LaSeF [P63/mmc, #194] was studied in r2SCAN+rVV10 shifted to the HSE06 gap, where its n∞ equals 2.20, its high-frequency dielectric constant ε∞ equals 4.86, its n(589 nm) equals 2.33, its double refraction at long wavelengths equals 0.123, its refractive-index anisotropy at 589 nm equals 0.139 and its Vd equals 12.
SbF4 [P21/c] was studied in r2SCAN+rVV10 shifted to the HSE06 gap, where its n∞ equals 1.57, its high-frequency dielectric constant ε∞ equals 2.47, its n(589 nm) equals 1.59, its double refraction at long wavelengths equals 0.040, its refractive-index anisotropy at 589 nm equals 0.046 and its Vd equals 38.
Within r2SCAN shifted to the HSE06 gap, KZn2AsH2 [P21/m, #11] is found to have a n∞ of 2.25, a high-frequency dielectric constant ε∞ of 5.05, a n(589 nm) of 2.39, a double refraction at long wavelengths of 0.146, a refractive-index anisotropy at 589 nm of 0.180 and a Vd of 12.
Within r2SCAN+rVV10 shifted to the HSE06 gap, FrK5Cl6 [C2/m, #12] is found to have a n∞ of 1.56, a high-frequency dielectric constant ε∞ of 2.44, a n(589 nm) of 1.58, a double refraction at long wavelengths of 0.001, a refractive-index anisotropy at 589 nm of 0.001 and a Vd of 50.
RbAu3Se2 [P-3m1] was studied in r2SCAN+rVV10 shifted to the HSE06 gap, where its n∞ equals 2.64, its high-frequency dielectric constant ε∞ equals 6.96, its n(589 nm) equals 2.97, its double refraction at long wavelengths equals 0.145, its refractive-index anisotropy at 589 nm equals 0.309 and its lowest photon energy with direct absorption coefficient α_dir ≥ 1 μm⁻¹ equals 2.55 eV.
Within r2SCAN shifted to the HSE06 gap, Li4ZnCl6 [Cc, #9] is found to have a n∞ of 1.63, a high-frequency dielectric constant ε∞ of 2.66, a n(589 nm) of 1.65, a double refraction at long wavelengths of 0.015, a refractive-index anisotropy at 589 nm of 0.016 and a Vd of 48.
Within r2SCAN shifted to the HSE06 gap, La3NdO4Se3 [Amm2, #38] is found to have a n∞ of 2.61, a high-frequency dielectric constant ε∞ of 6.82, a n(589 nm) of 3.17, a double refraction at long wavelengths of 0.958, a refractive-index anisotropy at 589 nm of 2.044 and a lowest photon energy with direct absorption coefficient α_dir ≥ 1 μm⁻¹ of 2.34 eV.
Within r2SCAN+rVV10 shifted to the HSE06 gap, Tc2O5F4 [P21/c, #14] is found to have a n∞ of 2.01, a high-frequency dielectric constant ε∞ of 4.03, a n(589 nm) of 2.08, a double refraction at long wavelengths of 0.262, a refractive-index anisotropy at 589 nm of 0.300 and a Vd of 18.
IrP2 [P21/c] was studied in r2SCAN shifted to the HSE06 gap, where its n∞ equals 3.72, its high-frequency dielectric constant ε∞ equals 13.8, its n(589 nm) equals 4.44, its double refraction at long wavelengths equals 0.133, its refractive-index anisotropy at 589 nm equals 0.489 and its lowest photon energy with direct absorption coefficient α_dir ≥ 1 μm⁻¹ equals 2.12 eV.
Within r2SCAN+rVV10 shifted to the HSE06 gap, NbI2F2 [Immm] is found to have a n∞ of 2.27, a high-frequency dielectric constant ε∞ of 5.13, a n(589 nm) of 2.45, a double refraction at long wavelengths of 0.631, a refractive-index anisotropy at 589 nm of 0.872 and a Vd of 7.4.
Within r2SCAN+U+rVV10 shifted to the HSE06 gap, Cs2MnI2Cl2 [C2/m] is found to have a n∞ of 1.81, a high-frequency dielectric constant ε∞ of 3.29, a n(589 nm) of 1.86, a double refraction at long wavelengths of 0.045, a refractive-index anisotropy at 589 nm of 0.055 and a Vd of 28.
Within r2SCAN shifted to the HSE06 gap, Ba3La2UN6 [C2/m, #12] is found to have a n∞ of 2.72, a high-frequency dielectric constant ε∞ of 7.41, a n(589 nm) of 2.98, a double refraction at long wavelengths of 0.029, a refractive-index anisotropy at 589 nm of 0.101 and a lowest photon energy with direct absorption coefficient α_dir ≥ 1 μm⁻¹ of 1.57 eV.